## cesium silver chloride CsAgCl2 (No. 63), V_Cl, Wyckoff position 4c at (0, 0.72, 0.25)
HSE06 results
(−1/+1) CTL above the VBM: 2.00 eV
(−1/+1) CTL below the CBM: 1.79 eV

## wurtzite-derived zinc silicon nitride, V_N, Wyckoff site 4a, x = 0.11, y = 0.15, z = 0.41
DD-RSH-CAM results
remark: further charges may be stable
(−2/−1) CTL above the VBM: 5.24 eV
(−2/−1) CTL below the CBM: 0.25 eV

## barium lanthanum platinum oxide BaLa2PtO5 (No. 127), V_O, Wyckoff site 2b, x = 0, y = 0, z = 0.5
DD-RSH-CAM results
remark: further charges may be stable
(0/+2) CTL above the VBM: 2.37 eV
(0/+2) CTL below the CBM: 2.22 eV

## zircon-type lanthanum vanadate, H_i
DD-RSH-CAM results
(0/+1) CTL above the VBM: 3.27 eV
donor ionization energy (0/+1): 2.99 eV

## K3NaTh2O6 (C2/c), Ho on Na's site
r²SCAN with HSE06 band edges results
remark: further charges may be stable; 4f levels left out
(+1/+2) CTL above the VBM: 4.35 eV
(+1/+2) CTL below the CBM: 0.92 eV

## strontium aluminum oxide Sr2Al2O5 (No. 46), O_i
HSE06 results
remark: further charges may be stable
(−2/−1) CTL above the VBM: 1.06 eV
(−2/−1) CTL below the CBM: 3.51 eV

## MgZn2Se3 (Cc), Li on Mg's site
DD-RSH-CAM results
remark: further charges may be stable
(−1/+1) CTL above the VBM: 0.51 eV
(−1/+1) CTL below the CBM: 3.01 eV

## BaZrO3 (BZO) (No. 140), Dy_Ba
HSE06 results
remark: further charges may be stable; 4f levels left out
(0/+1) CTL above the VBM: 4.70 eV
donor ionization energy (0/+1): 0.00 eV